Computed values

cubic ordered Ba0.5Ca0.5Zr0.5Hf0.5O3 [F-43m] by PBEsol (remark: doubtful: the cell and its end members may not have kept one structure) -> alloy formation enthalpy from the Fm-3m parent compounds Ba2ZrHfO6 and Ca2ZrHfO6 6.059 meV/atom